formula, symmetry, theory, result
monoclinic MgAg4Ga3, C2/m, r2SCAN meta-GGA, Ag 4d PDOS per atom integrated over occupied states 9.8; occupied Ag 4d band center relative to the Fermi level -5.30 eV; Ga 4s PDOS per atom integrated over occupied states 1.4; occupied Ga 4s band center relative to the Fermi level -6.08 eV; Ga 4p PDOS per atom integrated over occupied states 2.4; occupied Ga 4p band center relative to the Fermi level -3.60 eV
monoclinic EuY2F8, Cm, r2SCAN meta-GGA, F 2p PDOS per atom integrated over occupied states 5.6; centroid of the occupied F 2p PDOS (E_VBM = 0) -7.73 eV
triclinic C25H30Cl2FeN6O8, P1, r2SCAN+rVV10, C 2p PDOS per atom integrated over occupied states 2.7; centroid of the occupied C 2p PDOS (E_VBM = 0) -5.79 eV; O 2p PDOS per atom integrated over occupied states 4.7; centroid of the occupied O 2p PDOS (E_VBM = 0) -4.27 eV; Cl 3p PDOS per atom integrated over occupied states 1.4; centroid of the occupied Cl 3p PDOS (E_VBM = 0) -8.83 eV
triclinic C9H10N4O3, P-1, r2SCAN+rVV10, N 2p PDOS per atom integrated over occupied states 3.5; centroid of the occupied N 2p PDOS (E_VBM = 0) -5.63 eV
monoclinic AgAsO2, C2, r2SCAN meta-GGA, Ag 4d PDOS per atom integrated over occupied states 9.9; centroid of the occupied Ag 4d PDOS (E_VBM = 0) -2.60 eV; As 4s PDOS per atom integrated over occupied states 1.2; centroid of the occupied As 4s PDOS (E_VBM = 0) -8.70 eV; As 4p PDOS per atom integrated over occupied states 1.8; centroid of the occupied As 4p PDOS (E_VBM = 0) -5.16 eV
tetragonal NbV2Ga, P4/mmm, r2SCAN meta-GGA, Nb 4d PDOS per atom integrated over occupied states 4.4; occupied Nb 4d band center relative to the Fermi level -2.30 eV; V 3d PDOS per atom integrated over occupied states 3.9; occupied V 3d band center relative to the Fermi level -1.84 eV; Ga 4s PDOS per atom integrated over occupied states 1.2; occupied Ga 4s band center relative to the Fermi level -7.03 eV
monoclinic Cs2PaU2S6, C2/m, r2SCAN+rVV10, U 5f PDOS per atom integrated over occupied states 3.1; centroid of the occupied U 5f PDOS (E_VBM = 0) -0.57 eV; S 3p PDOS per atom integrated over occupied states 4.6; centroid of the occupied S 3p PDOS (E_VBM = 0) -3.66 eV
Zr2TiV, Fm-3m, r2SCAN meta-GGA, Zr 4d PDOS per atom integrated over occupied states 3.2; occupied Zr 4d band center relative to the Fermi level -1.38 eV; Ti 3d PDOS per atom integrated over occupied states 2.9; occupied Ti 3d band center relative to the Fermi level -0.96 eV; V 3d PDOS per atom integrated over occupied states 3.8; occupied V 3d band center relative to the Fermi level -1.33 eV
orthorhombic Y2O2Te, Fddd, r2SCAN meta-GGA, Y 4d PDOS per atom integrated over occupied states 1.4; centroid of the occupied Y 4d PDOS (E_VBM = 0) -3.76 eV; O 2p PDOS per atom integrated over occupied states 4.9; centroid of the occupied O 2p PDOS (E_VBM = 0) -3.86 eV; Te 5s PDOS per atom integrated over occupied states 1.7; centroid of the occupied Te 5s PDOS (E_VBM = 0) -10.42 eV
orthorhombic VFe5Pt6, Cmmm, r2SCAN meta-GGA, V 3d PDOS per atom integrated over occupied states 3.8; occupied V 3d band center relative to the Fermi level -2.34 eV; Fe 3d PDOS per atom integrated over occupied states 6.5; occupied Fe 3d band center relative to the Fermi level -3.36 eV; Pt 5d PDOS per atom integrated over occupied states 9.0; occupied Pt 5d band center relative to the Fermi level -3.98 eV
NbRh2Au, Pmmn, r2SCAN meta-GGA, Nb 4d PDOS per atom integrated over occupied states 4.1; occupied Nb 4d band center relative to the Fermi level -3.01 eV; Rh 4d PDOS per atom integrated over occupied states 8.3; occupied Rh 4d band center relative to the Fermi level -2.70 eV; Au 5d PDOS per atom integrated over occupied states 9.5; occupied Au 5d band center relative to the Fermi level -5.37 eV
Mg3Ir4Sn, Pmmm, r2SCAN meta-GGA, Ir 5d PDOS per atom integrated over occupied states 8.5; occupied Ir 5d band center relative to the Fermi level -2.31 eV; Sn 5s PDOS per atom integrated over occupied states 1.3; occupied Sn 5s band center relative to the Fermi level -8.92 eV; Sn 5p PDOS per atom integrated over occupied states 2.8; occupied Sn 5p band center relative to the Fermi level -4.71 eV
VCrRh6, P-6m2, r2SCAN meta-GGA, V 3d PDOS per atom integrated over occupied states 3.8; occupied V 3d band center relative to the Fermi level -2.31 eV; Cr 3d PDOS per atom integrated over occupied states 4.9; occupied Cr 3d band center relative to the Fermi level -2.36 eV; Rh 4d PDOS per atom integrated over occupied states 8.2; occupied Rh 4d band center relative to the Fermi level -3.24 eV
Au(AsF6)F, Imma, r2SCAN meta-GGA, F 2p PDOS per atom integrated over occupied states 5.5; centroid of the occupied F 2p PDOS (E_VBM = 0) -3.66 eV
hexagonal LaPd2Zn3, P6/mmm, r2SCAN meta-GGA, Zn 3d PDOS per atom integrated over occupied states 10; occupied Zn 3d band center relative to the Fermi level -7.41 eV
monoclinic LaAm5N6, C2/m, r2SCAN meta-GGA, Am 5f PDOS per atom integrated over occupied states 6.3; occupied Am 5f band center relative to the Fermi level -0.74 eV; N 2p PDOS per atom integrated over occupied states 3.8; occupied N 2p band center relative to the Fermi level -2.58 eV